First-principles data

Within r²SCAN, CaMg5Bi4 in P-3m1 is found to have a mean electron effective mass of 0.25 electron masses.
In4GaP3Bi2 in Imm2 was studied in HSE, where its density of states within about 0.2 eV of the Fermi level equals 0.032 states/eV per atom.
Tl2GaAl2N5 in I-4m2 was studied in PET-OMAD-S+D3(BJ) (machine-learned potential), where its elastic constant C44 equals 82.76 GPa, its Poisson's ratio (Hill average) equals 0.320, its longitudinal speed of sound in a polycrystal equals 5.636 km/s, its transverse speed of sound in a polycrystal equals 2.899 km/s and its elastic Debye temperature equals 412.9 K.
cubic Mg2Si (+3% biaxial strain in the (110) plane) was studied in PET-OMAD-S (machine-learned potential), where its energy relative to the unstrained cell equals 13.59 meV/atom and its mean in-plane stress, positive in tension equals 3.279 GPa.
Sn2ZnO3 in P2_1/m was studied in AK13, where its mean electron effective mass equals 0.50 electron masses.
Within HSE, BaIrSiO6 in P312 is found to have a shear modulus (Hill average) of 51.00 GPa, a Young's modulus (Hill average) of 133.8 GPa, an elastic constant C11 of 246.9 GPa, an elastic constant C12 of 114.5 GPa, an elastic constant C13 of 60.17 GPa and an elastic constant C33 of 152.4 GPa.
Within BLYP, LaPtNi in Imma (remark: doubtful: it includes the strain energy of another functional's geometry) is found to have a formation energy of -0.73 eV per atom.
CaAl2La in Fm-3m was studied in r²SCAN, where its density of states within about 0.2 eV of the Fermi level equals 0.650 states/eV per atom, its mean Fermi velocity equals 5.088 10⁵ m/s, its Drude plasma energy (mean over directions) equals 4.375 eV and its resistivity times mean free path, ρλ (mean over directions) equals 15.22 10⁻¹⁶ Ω m².
Within GGA-PBEsol, Sc2In2S in R-3m (-1.5% uniaxial strain along [11-20]) (remark: without LO-TO splitting) is found to have a highest zone-center phonon frequency of 378 cm⁻¹.
Mn3RuSn8 in P422 was studied in MS2 (remark: doubtful: it includes the strain energy of another functional's geometry), where its formation energy equals -0.16 eV per atom.
TiRh2Ge2 in I4/mmm was studied in PET-OMat-S (machine-learned potential), where its bulk modulus equals 148 GPa.
Y6MoO12 in R-3 (+3% uniaxial strain along [11-20]) was studied in HSEsol, where its theoretical band gap equals 3.61 eV.
ScTi2N3 in P-3m1 was studied in SOGGA, where its formation energy equals -2.00 eV per atom.
Within vdW-DF-cx, Cu8Ag in I4/mmm is found to have a density of states within about 0.2 eV of the Fermi level of 0.293 states/eV per atom.
Within LDA, MnPtSe4 in P-1 is found to have a largest spin moment on one atom of 3.077 μB.
Pb3CdS2Se2 in R-3m was studied in GGA-PBEsol, where its elastic constant C13 equals 48.54 GPa, its elastic constant C33 equals 87.08 GPa, its elastic constant C44 equals 33.69 GPa, its Poisson's ratio (Hill average) equals 0.327, its longitudinal speed of sound in a polycrystal equals 3.459 km/s and its transverse speed of sound in a polycrystal equals 1.754 km/s.
BaAl2O4 in C2 was studied in HISS, where its theoretical smallest direct gap equals 6.632 eV. Experiment gives BaAl2O4 (P63) a band gap of 5.8 eV (approximate).
Ag2ZnGeS4 in Pc was studied in HSE, where its volume equals 21.9 Å³ per atom.
Within HSEsol, Ta4Ni3 in P6/mmm is found to have a volume of 14.2 Å³ per atom.
Within HSE, YP5 in P2_1/m (+1.6% uniaxial strain along [010]) is found to have a volume of 20.4 Å³ per atom.
Within GGA-PBEsol, Ti4B3C in Cm (remark: doubtful: the cell and its end members may not have kept one structure) is found to have an energy of mixing from TiB and TiC in the Cmcm structure of 46.92 meV/atom.
Within SOGGA, Ta2Ti3Mn in R-3m is found to have a theoretical band gap of 0.00 eV.
Within r²SCAN, VWCN in Amm2 (on the lattice of NbWCN) is found to have a density of states within about 0.2 eV of the Fermi level of 0.139 states/eV per atom.
Within r²SCAN, ordered Zn0.5Cd0.5N6 in P1 (remark: doubtful) is found to have a hole mass (harmonic mean over directions) of 3.048 m_e.